Calculated properties

InOF (Fddd) was studied in r2SCAN, where its net magnetic moment equals 0.00 μB per atom.